DFT results

compound & symmetry & case & theory & remark & ⁷⁵As NQCC [MHz] & N↑ − N↓ in the atom's Voronoi cell [electrons] \\
\hline
GaAs (gallium(III) arsenide) & - & (V$_{\mathrm{Ga}}$–S$_{\mathrm{As}}$) defect complex, charge 0, spin 1, about Cs symmetry, nucleus: As with 4 Ga at 2.45 to 2.48 Å, 4.11 Å from the atom with the most spin, mean of 2 alike & r²SCAN on HSE06 geometries & the ground state is unsure & 14.4 & 0.043 \\
α-quartz silicon dioxide & P3$_2$21, no. 154 & (Zr$_{\mathrm{Si}}$–As$_{\mathrm{Si}}$) defect complex, charge 0, spin 1/2, about C1 symmetry, nucleus: As with 4 O at 1.72 to 1.86 Å, part of the defect and with the most spin & DD-PBE0 on HSE06 geometries & this charge is never the stable one & -117 & 0.449 \\